First-principles data

Zr$_{3}$ZnO (space group Cmcm); r2SCAN; ρ: 6.96 g/cc; energy above the convex hull of competing phases: -13 meV per atom; crystal binding energy relative to isolated atoms: 5.60 eV atom⁻¹; density of states at the Fermi level: 0.63 per eV per atom
KHf$_{4}$Se$_{8}$ (space group R$\bar{3}$m); r2SCAN; ρ: 5.72 g/cc; energy above the convex hull of competing phases: -10 meV per atom; crystal binding energy relative to isolated atoms: 5.16 eV atom⁻¹; density of states at the Fermi level: 0.33 per eV per atom
Sc$_{3}$IrO (space group Cmcm); r2SCAN; ρ: 7.07 g/cc; energy above the convex hull of competing phases: 40 meV per atom; crystal binding energy relative to isolated atoms: 6.19 eV atom⁻¹; density of states at the Fermi level: 0.68 per eV per atom
rocksalt lithium chloride (space group Fm$\bar{3}$m); r2SCAN; ρ: 2.11 g/cc; energy above the convex hull of competing phases: -2017 meV per atom; crystal binding energy relative to isolated atoms: 3.51 eV atom⁻¹ [lab value: density = 2.068 g/cm³ (rock-salt, 298 K), cohesive energy = 165.2 kcal/mol]
CdSnSbP (space group I2$_{1}$2$_{1}$2$_{1}$); r²SCAN+rVV10; ρ: 5.40 g/cc; energy above the convex hull of competing phases: 44 meV per atom; crystal binding energy relative to isolated atoms: 2.85 eV atom⁻¹
AuSeO3 (space group P-1); r²SCAN+rVV10; ρ: 7.07 g/cc; energy above the convex hull of competing phases: 33 meV per atom; crystal binding energy relative to isolated atoms: 3.51 eV atom⁻¹
fluorite-type purple gold; r2SCAN; ρ: 7.68 g/cc; energy above the convex hull of competing phases: -183 meV per atom; crystal binding energy relative to isolated atoms: 4.02 eV atom⁻¹; density of states at the Fermi level: 0.29 per eV per atom [lab value: density = 7.5 g/cm³ (C1)]
AlSiCN (space group Pmn2$_{1}$); r2SCAN; ρ: 3.25 g/cc; energy above the convex hull of competing phases: 50 meV per atom